DFT results

Ti₄Mn₂Rh₄Au₂Al₃Ga in Fmm2 (+1.5% uniaxial strain parallel to [010]) was studied in PET-OMAD-S (machine-learned potential), where its energy relative to the unstrained cell equals 1.828 meV/atom and its uniaxial stress, positive in tension equals 2.894 GPa.

Al2WO6 in P-31m was studied in PBEsol0, where its calculated band gap equals 4.55 eV.

GeCl₃ in R3̄ (1 GPa) was studied in LDA, where its calculated smallest direct gap equals 3.408 eV.

Within r2SCAN, CdBiAsO₅ in P1̄ (+3% biaxial strain parallel to (001)) is found to have a mean electron effective mass of 1.07 electron masses.

Within HSE06+D3(BJ), C14H10N2 in P21/c (at 2 GPa) is found to have a calculated band gap of 3.26 eV.

Within HSE06, NaSnF2I in P21/m is found to have a formation energy of -1.99 eV per atom.

HfCo₂P₂ in I4/mmm was studied in HSE06 (remark: doubtful: it includes the strain energy of another functional's geometry), where its formation energy equals -0.83 eV per atom.

SiCl₃At in Pmn2₁ was studied in PET-MAD-S 1.6+D3(BJ) (machine-learned potential) (remark: without LO-TO splitting), where its highest zone-center phonon frequency equals 583 cm⁻¹.

IrAg7 in Fm-3m was studied in PBEsol (remark: without LO-TO splitting), where its highest zone-center phonon frequency equals 194 cm⁻¹.

Within PBEsol, Mo₄CrMn₃ in P4/mmm is found to have a net magnetic moment of 0.00 μB per atom.

Mn₆CN₂ in P3̄1m (10 GPa) was studied in HSE06, where its net magnetic moment equals 2.20 μB per atom.

LiMnI4 in P2/m was studied in r2SCAN+rVV10, where its formation energy equals -1.10 eV per atom.

Within PBEsol, IrYF₆ in R3̄ (remark: doubtful) is found to have a Poisson's ratio (Hill average) of -0.124 and a hole mass (harmonic mean over directions) of 4.311 m_e.

Within HSEsol, PbH3Br in Cmc21 is found to have a calculated smallest direct gap of 4.299 eV and a hole mass (harmonic mean over directions) of 1.210 m_e.

Within r2SCAN+D3(BJ), C₄H₄AlI₃N₂ in P1̄ is found to have a volume of 19.5 Å³ per atom.

Ca₃SnSe₄ in P4/mmm was studied in vdW-DF-cx, where its bulk modulus equals 52 GPa.

Within PBEsol+SOC, ThPb in R-3m is found to have a formation energy of -0.25 eV per atom.

Hf₃Ir₂PdGaAl₂ in Amm2 was studied in r2SCAN, where its formation energy equals -0.96 eV per atom.

Within PBEsol, Y₄AuCd in P4/mmm is found to have an elastic constant C33 of 59.85 GPa, an elastic constant C44 of 34.40 GPa, a Poisson's ratio (Hill average) of 0.316, a longitudinal speed of sound in a polycrystal of 3.535 km/s, a transverse speed of sound in a polycrystal of 1.836 km/s and an elastic Debye temperature of 205.6 K.

Within HSE06, CdMnOS in Pmmn (↑↑↓↓) is found to have a calculated band gap of 0.00 eV.

Within r2SCAN, Sc₃Sn in Pm3̄m is found to have an elastic constant C44 of 41.03 GPa, a Poisson's ratio (Hill average) of 0.307, a longitudinal speed of sound in a polycrystal of 4.827 km/s, a transverse speed of sound in a polycrystal of 2.546 km/s and an elastic Debye temperature of 298.4 K.

Within PET-OMat-S (machine-learned potential), CoSnO₃ in R3̄ (-2% uniaxial strain parallel to [0001]) is found to have a volume of 11.7 Å³ per atom.

Within RS-DDH, NaNbO₃ in P4mm (strained +5.4% in shear between [001] and [110]) is found to have a calculated band gap of 3.78 eV. Experiment gives unstrained NaNbO3 (Pbcm) a band gap of 3.4 eV (photoconductivity).

Zr4MoGa in P4/mcc was studied in MACE-MPA-0 (machine-learned potential), where its volume equals 20.8 Å³ per atom.

In2AlGaSe6 in P1 (+2.25% uniaxial strain along [001], other dimensions held) was studied in BEEF-vdW (remark: doubtful), where its hole mass (harmonic mean over directions) equals 0.466 m_e.

C10H14O4Pt in P-1 was studied in DD-RSH-CAM, where its calculated band gap equals 5.42 eV.

Within LDA, C₆H₆O₇ in P2₁2₁2₁ (2 GPa) (remark: doubtful) is found to have a hole mass (harmonic mean over directions) of 7.620 m_e.

21H-SiC in P3m1 (-1% biaxial strain in the (0001) plane) was studied in r2SCAN, where its mean electron effective mass equals 0.49 electron masses. Experiment gives unstrained SiC (alpha, wurtzite, P63mc) an electron mass of 0.6 m_e (300 K).

TiNb2Pt4Al in R-3m (on the lattice of TiNb2Ru4Al) was studied in PET-OMat-S (machine-learned potential), where its elastic constant C11 equals 378.2 GPa, its elastic constant C12 equals 282.7 GPa, its elastic constant C13 equals 169.6 GPa, its elastic constant C33 equals 463.7 GPa and its elastic constant C44 equals 34.43 GPa.

Within HSE06, tetragonal BiFeO₃ is found to have a calculated band gap of 2.98 eV.

Within vdW-DF2, CoAu2Ni3Si6 in P4mm is found to have a formation energy of 0.13 eV per atom.

Within PBEsol, NbNO₅ in P4/nmm is found to have a mean electron effective mass of 0.71 electron masses.